DFT results

crystal & space group & system & theory & remark & result \\
\hline
peroxide O-O bond arising from self-trapping of holes (net charge +2) in amorphous In-Ga-Zn-O with [In]:[Ga]:[Zn] = 5:1:3 & - & on atoms within a few angstroms of one oxygen site at the valence band top, originally bonded to zinc at 2.00 Å and indium at 2.09 and 2.14 Å & HISS & a learned potential made the glass; not checked against measurements, and a related check on crystals missed; a single hole may be bound too weakly; one site in one model & correlation energy U including structural relaxation -0.68 eV \\
single Pd adatom on a pseudomorphic Pd overlayer one atomic layer thick on Ru(0001) & - & - & r2SCAN+rVV10 & the added element's arrangement is assumed & shortest adatom–Pd bond length at the global-minimum site 2.60 Å; height above the topmost atom of the clean surface at the most stable adsorption site 2.04 Å; Bader charge at the most stable site 0.00 e; absolute Hirshfeld spin moment of the adatom at its most stable site 0.00 μ_B; ΔE(hcp − fcc) 0.008 eV \\
a-InGaZnO₄ model prepared by cooling at 270 K/ps & - & O atom (bonded to 2 Ga at 1.77 to 1.78 Å), defect-free, melt-quenched sample 3 & r2SCAN meta-GGA & such values missed their lab check; a learned potential made the glass & ¹⁷O NMR quadrupolar coupling parameter C_Q -6.83 MHz; ηQ 0.23 \\
isolated neutral Si–Hf atom pair & - & lowest electronic state found, head-on collision, vs. center-of-mass energy & scalar-relativistic PBE0 & not checked against measurements; lacks spin-orbit coupling, which matters here & minimum internuclear distance at a collision energy of 1 eV 1.808 Å; minimum internuclear distance at a collision energy of 3 eV 1.721 Å; minimum internuclear distance at a collision energy of 10 eV 1.538 Å; minimum internuclear distance at a collision energy of 30 eV 1.305 Å; minimum internuclear distance at a collision energy of 100 eV 1.036 Å \\
indium monoarsenide & F4̄3m & Zn_In at the (111) intrinsic stacking fault, charge q = -1, vs. the same site in the bulk on the polar fault's lower-energy side & HSE06 on r2SCAN geometries (VASP) & not checked against measurements; uncertain by about 0.005 eV from the potential step across the fault & E_seg (hexagonal stacking, 0.4 Å from the fault midplane toward the cation face) 0.038 eV; relative defect energy ΔE at a hexagonal (h) site 3.1 Å from the fault mid-plane towards the anion-polar face 0.017 eV \\
amorphous SiCN:H dielectric whose H atomic fraction is 39% (represented by Si₃₆N₂₂C₂₈H₅₄) & - & reaction Si-C + H2O → Si-OH + H-C of one molecule with one Si-C bond, single representative site, bond length 1.85 Å, nearest neighbors 1 H, 1 N and 2 C for the attacked Si and 1 H and 3 Si for the leaving C, whose other bonds lie at 106°, 110° and 116° to the breaking bond & r2SCAN+rVV10 & this method missed its lab check on reaction energies; the glass is a bond-switching model & ΔGr (T = 25 °C, pi = 1 bar for every gas) 1.01 eV; ΔGr (T = 400 °C, pi = 1 bar for every gas) 1.64 eV; ΔGr (T = 900 °C, pi = 1 bar for every gas) 2.44 eV \\
Br⁻ + Cd channel in DEA to gaseous CdBr & - & - & ωB97M-V//ωB97X-D3(BJ) & not checked against measurements & reaction threshold energy from thermochemistry at 0 K -1.74 eV \\
amorphous InGaZnO_x (In/Ga/Zn molar ratio 2/1/1) & - & O atom (bonded to 2 In and 1 Zn; 3.33 Å from the defect) at an O vacancy holding one H (charge +1; as H on metal; the missing O was bonded to 1 In, 1 Ga and 2 Zn; nearest metals In at 1.9 Å, Zn at 2.0 Å, Zn at 2.1 Å, Ga at 2.2 Å and Ga at 3.6 Å) & HSE06 on r2SCAN geometries & such values missed their lab check; a learned potential made the glass & ¹⁷O NMR quadrupolar coupling parameter C_Q 4.88 MHz \\